Task: estimate the r²SCAN+rVV10 result for In₄CdAs₄S (R3m) (remark: without LO-TO splitting).
Answer: top zone-centre optical mode 308 1/cm

Q: What does DFT (r2SCAN) give for NaMn(SeO4)2 (C2/m) (remark: has imaginary modes; without LO-TO splitting)?
A: The top zone-centre optical mode is 981 1/cm.

Task: estimate the DFT (r2SCAN) result for KMoO₆P (Fddd) (remark: has imaginary modes; without LO-TO splitting).
Answer: top zone-centre optical mode 1165 1/cm

Task: estimate the DFT (r2SCAN) result for MoScO₄F (C2/m) (remark: without LO-TO splitting).
Answer: top zone-centre optical mode 996 1/cm

Task: estimate the DFT (r2SCAN) result for Ta₃TiC₄ (Pm3̄m) (remark: without LO-TO splitting).
Answer: top zone-centre optical mode 630 1/cm

Task: estimate the r²SCAN+rVV10 result for C12H8FeN10 (C2/m) (remark: without LO-TO splitting).
Answer: top zone-centre optical mode 3240 1/cm

Task: estimate the DFT (r2SCAN) result for RuCuCa₂O₆ (P2₁/c) (remark: without LO-TO splitting).
Answer: top zone-centre optical mode 660 1/cm

Q: What does DFT (r2SCAN) give for CaSiAs2 (I-42d) (remark: without LO-TO splitting)?
A: The top zone-centre optical mode is 413 1/cm.

Q: What does r²SCAN+rVV10 give for EuCa₃Br₈ (R3̄m) (remark: without LO-TO splitting)?
A: The top zone-centre optical mode is 246 1/cm.

Q: What does r²SCAN+rVV10 give for KLaSiSe4 (P21) (remark: without LO-TO splitting)?
A: The top zone-centre optical mode is 454 1/cm.

Q: What does r²SCAN+rVV10 give for SnAg₂TeS₂ (Cmc2₁) (remark: without LO-TO splitting)?
A: The top zone-centre optical mode is 355 1/cm.

Task: estimate the r²SCAN+rVV10 result for Ca2LaInTe4 (P2/m) (remark: without LO-TO splitting).
Answer: top zone-centre optical mode 192 1/cm